GGA-PBEsol gives the band of the rock of CH3 bonded to Si (the 3rd highest in wavenumber of 3 such; 2 modes per cell) at the reacting site after the step N-H* + SiMe3(NMe2) → N-SiMe3* + HNMe2 on silicon (100)-(2×1) surface with one NH2 group and one hydrogen atom per dimer and the groups lined up on one side of the row (computational cell 1.2 nm² in area) (remark: not checked against measurements; the product may have lower forms; rough, from few k-points) an IR intensity per cell summed over both in-plane directions of 19 km/mol.